First-principles data

[DD-r2SCAN] bixbyite In2O3 (Ia-3), S on O's site, net spin 0 μB at charge +2 and 1 μB at charge +1 (remark: a lower electronic state was found; one charge is never the lowest (negative U); from an extrapolated curve; such values missed their lab check): reorganization energy in charge state +1, from the optimized geometry of charge state +2 = 2.12 eV, HR factor, q = +1, starting at the q = +2 geometry = 80
[rev-vdW-DF2//r2SCAN+rVV10] TiN(100) (clean surface), reaction Ru(chd)(CO)3 → Ru(chd)(CO)2* + CO* (Ru(chd)(CO)3 = tricarbonyl(1,3-cyclohexadiene)ruthenium) at a full inhibitor layer of pyridine (bound by pyridine → C5H4N* + ½ H2; 4.5 per nm²), cell footprint 1.78 nm² (remark: not checked against measurements; a higher saddle may lie on the way; from a constrained structure, not a true saddle; its electronic state is in doubt): activation energy from the adsorbed state = 2.34 eV
[B3LYP-D4/C-PCM] Si(NH2)3-N(SiH3)2 in water, unreacted, with the bond to be attacked shown as a dash: length of the Si–N bond to the leaving group = 1.753 Å
[r2SCAN on r2SCAN+rVV10 geometries] hydrogen-passivated Si(100)-2×1 surface with a single H on every dimer atom, F atom (bonded to Ta; F-Ta 1.84 Å) of intact adsorbed TaF5, at a coverage of 0.85/nm²: ground-state partial charge on F from Bader analysis = -0.60 e, Bader charge on core-ionised F, counting the hole's positive charge = 0.07 e, change in adsorbate Bader electron population from the ground state to the core-hole state (overestimates electron transfer) = 0.18
[optB88-vdW//rev-vdW-DF2] dissociation of adsorbed SiCl3F into adsorbed SiCl2F and Cl on the Ni/Si-terminated NiSi(111) surface (remark: the same calculation in rev-vdW-DF2 missed its lab check): ETS − EIS, with the adsorbed reactant as initial state = 0.59 eV, transition-state energy referenced to the vapour-phase reactant = 0.09 eV
[RPBE] interstitial H at the metastable form of the coincidence interface of Al-terminated θ-CuAl2(001) with Ta-terminated WC-type TaN(0001), 1 solute per 1.08 nm², 3:15 surface unit cell match, twist angle 15°, TaN strain 0.1% and -3.7% (remark: not checked against measurements; an idealized interface, with no sites tried inside the TaN; the clean interface may be only metastable): energy of the solute at its most stable segregation site minus that at an interstitial site in bulk CuAl2 = -0.37 eV
[r2SCAN meta-GGA] monoclinic HfO2, space group P21/c, doped with erbium (6.25% of cation sites) and containing 1.56% compensating oxygen vacancies, εxx = εyy = +2% referred to the polar phase's (001) plane, this phase's own lowest-energy orientation, one SQS realization, Hf30Er2O63 (remark: not checked against measurements): ⟨ε^S⟩, static relative permittivity = 17.4, static out-of-plane κ at fixed strain, long and twofold axes in the film plane = 19.5, average high-frequency dielectric constant ε∞ = 4.47, ε_min^S (static, smallest principal value) = 15.0, intermediate principal low-frequency dielectric constant at constant strain, ionic plus electronic = 17.6, largest principal static relative permittivity ε^S = 19.5
[PBE0-D3(BJ)//ωB97X-D3(BJ)] the gas-phase dissociative electron attachment e⁻ + MoEtCl → MoCl + C2H5⁻ (remark: not checked against measurements): 0 K thermochemical limit for the reaction = 2.84 eV
[ωB97X-D3(BJ)] gaseous Si(nPr)Cl3, name: trichloro(propyl)silane: net atomic charge of silicon in the Hirshfeld scheme = 0.36 e, Hirshfeld charge on the propyl ligand = -0.02 e, net charge on each Cl atom from Hirshfeld population analysis = -0.11 e
[r2SCAN+rVV10] glassy Si2N2O, one Kr atom, most favorable site in one cell, center to nearest glass atom 3.21 Å before insertion, shortest contact after insertion 3.26 Å for Kr–O (remark: not checked against measurements; a learned potential made the glass): binding energy of the dissolved species in the host (free gas as zero, negative if bound) = -0.32 eV, ZPE correction to the solution energy = 0.01 eV
[scalar-relativistic MP2] an isolated pair of neutral H and Al atoms, lowest electronic state found, relative to the separate atoms (remark: not checked against measurements): interatomic potential at 0.25 Å = 216.4 eV, interatomic potential at 0.3 Å = 149.1 eV, interatomic potential at 0.35 Å = 108.5 eV, interatomic potential at 0.4 Å = 82.38 eV, interatomic potential at 0.45 Å = 64.56 eV, interatomic potential at 0.5 Å = 51.59 eV
[BEEF-vdW on rescaled rev-vdW-DF2 geometries] single Cu-for-Si substitution in the terminating Si plane of PtSi(011), axis convention b < a < c (remark: the same calculation in rev-vdW-DF2 missed its lab check on pure metals): substitutional energy of Cu at the Si site (μ_Cu and μ_Si from the pure solids) = 0.40 eV, seg. energy (ref. like site at depth 5.1 Å, negative favors this site) = -0.04 eV
[r2SCAN on r2SCAN+rVV10 geometries] pristine GaN (10-10) facet, surface Ga atom (bonded to 3 N, and to S of the adsorbate; 0.1 Å above the adsorbate-free surface's top heavy atom) beside reacted H2S (split into SH (on Ga) and H (on N)), at a coverage of 1.01/nm² (remark: other products may be lower): ground-state partial charge on Ga from Bader analysis = 1.54 e, Bader charge on core-ionised Ga, counting the hole's positive charge = 1.82 e
[ωB97M(2) with measured sublimation enthalpies] the reaction MoO2F2(g) + 3 CH3CH(CH3)OH(g) → Mo(s) + 3 CH3C(CH3)O(g) + 2 H2O(g) + 2 HF(g) (remark: the same calculation in ωB97M-V missed its lab check): ΔH_rxn(298 K) = 1.51 eV
[ωB97M-V//ωB97X-D3(BJ)] gas-phase dissociative ionization e⁻ + NHiPr → MeCH=NH + CH3⁺ + 2 e⁻, parent molecule: isopropylaminyl radical (remark: not checked against measurements): 0 K thermochemical limit for the reaction = 10.44 eV
[B2GP-PLYP-D3(BJ)//ωB97X-D3(BJ)] dissociation of RuF2Cl into RuF2 and Cl in the gas phase (remark: not checked against measurements): BDE at 0 K = 2.38 eV